Computed values

crystal & symmetry & method & result \\
\hline
Zn4TeO7 & F-43m, no. 216 & a calculation of effective masses (r2SCAN on HSE06's structure, without spin-orbit coupling) & avg. mh* 3.88 mₑ; electron effective mass for density of states calculations 0.15 mₑ; minimum directional electron effective mass 0.17 mₑ; largest principal value of the conduction-band effective mass tensor 0.17 mₑ; energy separation to the next conduction band at the CBM 5.00 eV; hole DOS mass 20.70 mₑ \\
Pb2YTaO6 & Fm-3m, no. 225 & r2SCAN, averaged at 300 K & avg. mh* 1.90 mₑ \\
LiBeAs & Pnma, no. 62 & a calculation of effective masses (r2SCAN on HSE06's structure, without spin-orbit coupling) & avg. mh* 0.58 mₑ; electron effective mass for density of states calculations 2.12 mₑ; minimum directional electron effective mass 0.35 mₑ; largest principal value of the conduction-band effective mass tensor 0.72 mₑ; energy separation to the next conduction band at the CBM 0.73 eV; hole DOS mass 1.26 mₑ \\
Mg2PtTe2I4 & P-3m1, no. 164 & r2SCAN, averaged at 300 K & avg. mh* 1.14 mₑ \\
BaHfSe3 & Pnma, no. 62 & r2SCAN+rVV10, averaged at 300 K & avg. mh* 0.63 mₑ \\
tellurium(IV) oxide & P-421m, no. 113 & r2SCAN, averaged at 300 K & avg. mh* 1.68 mₑ \\
LiTlSe & P4/nmm, no. 129 & r2SCAN+rVV10, averaged at 300 K & avg. mh* 0.79 mₑ \\
kiddcreekite Cu6SnWS8 & - & r2SCAN, averaged at 300 K & avg. mh* 1.13 mₑ \\
Ga2TeS2 & I41md, no. 109 & r2SCAN+rVV10, averaged at 300 K & avg. mh* 2.32 mₑ \\
Li2SrNb2O7 & I4/mmm, no. 139 & a calculation of effective masses (r2SCAN on HSE06's structure, without spin-orbit coupling) & avg. mh* 3.08 mₑ; electron effective mass for density of states calculations 1.22 mₑ; minimum directional electron effective mass 0.31 mₑ; energy separation to the next conduction band at the CBM 0.09 eV; hole DOS mass 4.37 mₑ; hole effective mass in the lightest direction 2.40 mₑ \\
TlCrGeS4 & P2/m, no. 10 & r2SCAN, averaged at 300 K & avg. mh* 0.86 mₑ \\
RbNaPb2O3 & R32 & r2SCAN, averaged at 300 K & avg. mh* 0.78 mₑ \\
BaIn2Te4 & Ama2 & r2SCAN+rVV10, averaged at 300 K & avg. mh* 0.95 mₑ \\
Ca3GeTe4 & R3m, no. 160 & r2SCAN, averaged at 300 K & avg. mh* 0.40 mₑ \\
thallium(III) oxychloride & R-3m, no. 166 & r2SCAN+rVV10, averaged at 300 K & avg. mh* 4.51 mₑ \\
Cu2HgZrSe4 & I-42m, no. 121 & r2SCAN, averaged at 300 K & avg. mh* 1.68 mₑ \\